DFT results

Formula	Space group	Method	Result
Co3IrNi4	P4/mmm	GGA-PBEsol	magnetization M 0.92 μB per atom
CaGaPb	#194	r²SCAN	heat of formation -0.52 eV atom⁻¹
CaKNb<sub>2</sub>O<sub>6</sub>	#65	HSEsol	DOS within ~0.2 eV of E<sub>F</sub> 0.137 states/eV per atom
Fe<sub>4</sub>HfZr	#164	HSE	V/N 15.5 Å³ per atom